[ωB97X-D3(BJ)] gaseous GaCl3(thf)⁺, doublet, cation of: trichloro(tetrahydrofuran)gallium: Hirshfeld partial charge on gallium = 0.53 e, least positive Hirshfeld partial charge among the chlorine atoms = -0.11 e, most positive Hirshfeld charge on a single Cl atom = 0.06 e, Hirshfeld charge on the tetrahydrofuran ligand = 0.46 e, Hirshfeld atomic spin population of gallium = 0.01, minimum Hirshfeld spin population on any Cl atom = 0.00
[ωB97X-D3(BJ)] gaseous GaH2(NEtMe), name: (ethylmethylamido)dihydridogallium: Hirshfeld partial charge on gallium = 0.41 e, Hirshfeld charge of each terminal hydrogen attached directly to the central gallium = -0.13 e, Hirshfeld partial charge on the ethylmethylamino group = -0.15 e